Simulation summary

* BaHfTe3 in R-3c: SCAN+rVV10 volume 34 Å³ per atom